First-principles data

Task: estimate the N12-SX result for NbSn2S6 (C2/m, No. 12).
Answer: calculated energy gap 0.0 eV

Q: What does PBEsol0 give for In4Al2P5As (P3m1, No. 156) (with the lattice vectors of In4Ga2P5As)?
A: The calculated energy gap is 2.1 eV.

Task: estimate the r2SCAN result for NbRuAl (Amm2, No. 38).
Answer: calculated energy gap 0.0 eV

Q: What does PBEsol give for MoSb2 (Pnnm)?
A: The calculated energy gap is 0.0 eV.

Task: estimate the HSE06 result for ordered In0.6Ga0.4P0.2As0.8 (Cm, No. 8).
Answer: calculated energy gap 0.8 eV

Task: estimate the BEEF-vdW result for TlAuSe (Cmcm, No. 63) (with the lattice vectors of KAuSe).
Answer: calculated energy gap 0.6 eV

Q: What does HSE06+D3(BJ) give for LuTeF (Cmcm)?
A: The calculated energy gap is 2.2 eV.

Q: What does WC give for LuCrRh6 (P4/mmm, No. 123)?
A: The calculated energy gap is 0.0 eV.

Q: What does HSE06 give for L12 TiPd3 (Pm-3m, No. 221) (under biaxial strain of +1.2% in the (111) plane)?
A: The calculated energy gap is 0.0 eV.

Task: estimate the HSE06 result for NbCoSe2 (P-4m2, No. 115).
Answer: calculated energy gap 0.0 eV

Task: estimate the LC-ωPBE result for Ag2TeCl6 (R-3) (+1% biaxial strain in the (11-20) plane, other dimensions held).
Answer: calculated energy gap 8.1 eV

Task: estimate the HSE06+D3 result for SnF4 (C2/c).
Answer: calculated energy gap 4.9 eV